Computed values

formula & case & theory & remark & result \\
\hline
thermal ALD of CoSi2 on Si-terminated CoSi2(111) from Co(tmeda)Cl2, then Si2Cl6, then H2 & doses: 10 Pa for 2 s then 100 Pa for 10 s then 100 Pa for 10 s, with 5 s purges, tmeda: tetramethylethylenediamine & a mean-field microkinetic model on optB88-vdW//rev-vdW-DF2 (worse than guessing on published processes) & this model missed its lab check; growth from the precursor alone may be false; the precursor already loosens a ligand as it lands; the model has no sink for the precursor's carbon, so any that stays limits growth; some by-products' volatility is assumed; saturation is unsure, as dense layers rebuild the surface; no growth of CoSi2; that may be false, as this functional puts deposition too far uphill & net per-cycle Co growth at 100 °C 0.00 atoms/nm²; net per-cycle Si growth at 100 °C 0.00 atoms/nm² \\
thermal atomic layer deposition of CoSi from Co₂(CO)₈, followed by SiH₄ and then H₂, on the mixed Co/Si-terminated CoSi(100) surface & doses: 10 Pa for 2 s then 100 Pa for 10 s then 100 Pa for 10 s, with 5 s purges & a mean-field microkinetic model on optB88-vdW//rev-vdW-DF2 (worse than guessing on published processes) & this model missed its lab check; growth from the precursor alone may be false; the model has no sink for the precursor's carbon, so any that stays limits growth; unlimited, CVD-like growth from an endless supply of gas, off the film's composition, with solid SiO2 favoured & net per-cycle Co growth at 200 °C 7.1 atoms/nm²; net per-cycle Si growth at 200 °C 14 atoms/nm² \\